{"compound": "dangling bond of N3≡Ga• type near the GaN(0001)/Al2SiO5 interface", "system": "0.9 Å into the GaN from interface 1, the Ga face, (0001), of GaN against Al2SiO5, total charge 0, reaction: among the atoms of Ga• + H2, a step that breaks H-H and forms Ga-H", "method": "LC-ωPBE", "remark": "one path at one site in one model; a more direct path may be much lower; not checked against measurements", "forward barrier [eV]": 0.51}
{"compound": "the reaction NH3* → NH2* + H* on Ru(10-15) precovered with 1.8 acac per nm²", "system": "1.69 nm² cell, acac: acetylacetonate", "method": "rev-vdW-DF2", "remark": "not checked against measurements", "reaction energy (each species adsorbed separately) [eV]": -0.32}